DFT results

Q: What does DFT-PBEsol give for Zn2HfO4 (C2/m)?
A: The computed min. direct gap is 2.790 eV.

Q: What does r²SCAN+D3(BJ) give for W2MoS4Se2 (P-6m2)?
A: The ΔEf is -0.90 eV/atom.

Task: estimate the BEEF-vdW result for K2RhO2F (P-3m1).
Answer: computed Eg 1.21 eV

Q: What does LDA (VWN) give for Pd2Pt2Al (C2/m)?
A: The computed Eg is 0.00 eV.